1. rhombohedral ordered In0.2Al0.8P (space group R3m): PET-OMat-S (machine-learned potential) average volume per atom 21.9 Å3/atom